Computed values

- thermal ALD of Mo2N on Mo/N-terminated β-Mo2N(001) from MoBr4, then N2H4, doses: 10 Pa for 2 s then 100 Pa for 10 s, with 5 s purges: a mean-field microkinetic model on optB88-vdW//rev-vdW-DF2 (worse than guessing on published processes) (remark: this model missed its lab check; the model lacks some of a nitride's states, so a lack of growth may be false; growth from the precursor alone may be false; saturation is unsure, as dense layers rebuild the surface; unlimited, CVD-like growth from an endless supply of gas, off the film's composition) net Mo atom uptake per ALD cycle at 400 °C 0.72 atoms/nm², net N atom uptake per ALD cycle at 400 °C 0.72 atoms/nm²
- one Re atom on substrate-free monolayer 1H-WSe2 with an isolated O_Se point defect in the top Se sublayer: r²SCAN+rVV10 (remark: not checked against measurements; a trap on the path costs more to leave; leaving the opening costs more) energy barrier for penetration through the sheet from above, measured from the landing site 0.11 eV, penetration barrier from below, relative to the landing site 1.35 eV
- wurtzite AlN with Ca on 16.7% of the cation sites and Zr on 16.7% of the cation sites, (0001) film at -2% biaxial strain, one quasi-random Al32Ca8Zr8N48 cell, uniform polarization reversal through the layered hexagonal structure: HSE06 on r²SCAN+rVV10 geometries (remark: not checked against measurements) energy barrier for polarization reversal 421.7 meV per formula unit
- free-standing (201) slab of antipolar orthorhombic (Pbca) Hf0.5Zr0.5O2 with 8 cation layers, indexed on a 10.0 × 5.2 × 5.1 Å cell, Hf and Zr in alternate planes, with 3 H2O taken up on each face per 75 Å² cell: r²SCAN+rVV10 (remark: not checked against measurements; sensitive to the arrangement of H; the k-mesh can miss a band edge) ionization energy of the surface with the higher vacuum level 7.11 eV, ionization energy (IE) on the side with the lower vacuum energy 6.76 eV, electron affinity (EA) at the higher-vacuum-level face 2.67 eV, electron affinity (EA) on the lower-vacuum-level side 2.32 eV, calculated energy band gap (counting any surface states) 4.44 eV
- the aqueous cleavage of the Si-N bond of SiF3-NHSi(CH3)3 (a cluster model of SiCN) by HF, 3 further explicit waters, etchant at 1 mol/L, associative path: PBE0-D3(BJ)/SMD//B3LYP-D4 (remark: this method missed its lab check) Gibbs free energy of TS4 (Si–N cleavage and H transfer) relative to the separated reactants at 25 °C 18.4 kJ/mol, ΔGPC relative to isolated reactants (T = 25 °C) -72.1 kJ/mol
- H interstitial near the Si3N4–Si(111) interface, 1.3 Å into the amorphous Si3N4 from interface 2, bonded to 1 N at charge +1, bonded to 1 N at charge -1: HISS (remark: one site in one model; shallow levels aren't counted; its rebonding leaves an atom further out short of a bond; the H stays a proton, with its electrons on the stack's own atoms) most stable defect charge state with the Fermi energy at the top of the silicon valence band 1 e, charge state of lowest formation energy at the Si conduction band minimum -1 e
- gaseous Ru(cod)(CO)2, name: dicarbonyl(1,5-cyclooctadiene)ruthenium: G0W0@ωB97X-D3(BJ)//ωB97X-D3(BJ) (remark: not checked against measurements) binding energy of occupied level 1, counted from the highest, with levels of like energy grouped 7.4 eV, binding energy of occupied level 2, counted from the highest, with levels of like energy grouped 7.5 eV, binding energy of occupied level 3, counted from the highest, with levels of like energy grouped 8.2 eV, binding energy of occupied level 4, counted from the highest, with levels of like energy grouped 8.7 eV, binding energy of occupied level 5, counted from the highest, with levels of like energy grouped 9.6 eV, binding energy of occupied level 6, counted from the highest, with levels of like energy grouped 10.2 eV
- TaN (P-62m), Fe migration by the vacancy mechanism, on Ta's site, paired with a vacancy of Ta: optB86b-vdW on r²SCAN geometries (remark: the same calculation in r2SCAN missed its lab check; may not be converged with the cell's size) diffusion activation energy at constant vacancy concentration 3.76 eV
- (101)-oriented alpha-cristobalite SiO2 with 4.9 Q3 Si-OH surface sites per nm², band of the O-H stretch of weakly hydrogen-bonded OH bonded to Hf and Si (one mode per cell) at the reacting site after the step O-HfI3* + H2S → O-HfI2(SH)* + HI (earlier: HfI4 binds at O-H and loses I as HI), 1.6 nm² cell: DFT-PBEsol (remark: the product may have lower forms) average length of the stretching bonds 0.995 angstrom
- non-crystalline In–Ga–Zn oxide with [In]:[Ga]:[Zn] = 1:2:1, O atom (bonded to 1 In and 2 Ga; 3.56 Å from the defect) at interstitial H (charge -1; as a hydroxyl; nearest metals Ga at 2.3 Å, Ga at 2.4 Å, In at 2.5 Å, Ga at 2.6 Å and In at 2.9 Å): LAK on r²SCAN geometries (remark: such values missed their lab check; a learned potential made the glass; metals trap two of the electrons, and in HSE06 such forms are almost never as stable as charge +1; includes a lasting rearrangement of the glass) ¹⁷O NMR quadrupolar coupling parameter C_Q 5.53 MHz
- C (Fd-3m), Be on C's site next to Be on C's site, charge +1, spin 1/2, about Cs symmetry, nucleus: C with 4 C at 1.54 to 1.56 Å, 2.46 Å from the atom with the most spin: PBEsol on HSE06 geometries ¹³C Fermi contact term a 9.00 MHz, dipolar ¹³C hyperfine coupling constant T (A∥ = a_iso + 2T) 3.24 MHz, spin density integrated over the atom's Voronoi cell 0.022 electrons
- surface reaction CH3CH(CH3)OH_ads → CH3CH(CH3)O_ads + H_ads on Mo(110) with 10.7 × 10¹⁴ cm⁻² of preadsorbed CO, 1.12 nm² cell: harmonic transition-state theory on rev-vdW-DF2 (remark: this method missed its lab check on clean surfaces' barriers; may be too fast, as any rise to the separated fragments isn't counted) log10 of the forward rate coefficient in s⁻¹ at 200 °C 2.9, log10 of the forward rate coefficient in s⁻¹ at 300 °C 4.2, log10 of the forward rate coefficient in s⁻¹ at 400 °C 5.1, base-10 logarithm of the reaction probability per incident gas molecule at 300 °C, if not blocked by the layer -9.7
- a-In-Zn-O (cation ratio In:Zn = 5:1), In atom (neighbours O at 2.18, 2.24, 2.28, 2.34, 2.39 and 2.54 Å; H at 1.82 Å; nearest metal In at 3.26 Å; 1.82 Å from the defect) at an O vacancy with one H 2.3 Å away (charge 0; as H on metal; the missing O was bonded to 3 In; the metals nearest to the vacant site are In at 1.9 Å, In at 2.1 Å, In at 2.2 Å, In at 2.9 Å and In at 3.3 Å): LAK on r²SCAN geometries (remark: a learned potential made the glass; it may ionize in a larger cell; this form is never the stable one in HSE06) s contribution to the local spin moment in the PAW sphere 0.007 electrons, p spin population ρp inside the atom's PAW sphere 0.007 electrons, d component of the site-projected spin magnetisation (PAW sphere) 0.003 electrons
- bixbyite In2O3 (Ia-3), interstitial H next to interstitial O, net spin 0 μB at charge +1 and 1 μB at charge 0, in a metastable form at charge +1: HISS (remark: one charge is never the lowest (negative U); this method missed its lab check) (+/0) charge transition level above the VBM 2.24 eV, donor ionization energy (+/0) 1.31 eV
- OSG (SiCOH) with one methyl group per three Si atoms (modeled as Si30C10O55H30), reaction Si-O + CH3OH → Si-OCH3 + H-O of one molecule with one Si-O bond, at one 1.6 Å bond picked as typical, with the attacked Si bonded to 4 O, and the leaving O to 2 Si at an angle of 147° to the bond, in the product: r²SCAN+rVV10 (remark: the glass is a bond-switching model) q_Bader(attacked Si) 3.26 e, Bader charge of the leaving oxygen -1.45 e, Bader effective charge of the O atom originating from the molecule -1.38 e, AIM charge on the hydrogen atom being transferred 0.64 e
- hafnium oxide (Pca21), N_O defect, on the O site with 3 Hf neighbours at a mean 2.10 Å, net spin 1 μB at charge +2 and 0 μB at charge +1, in a metastable form at charge +1: DFT-HSE06 ΔQ in the one-dimensional configuration coordinate diagram (+2/+1) 2.75 amu^½ Å, largest atomic displacement between the +2 and +1 charge states 0.21 angstrom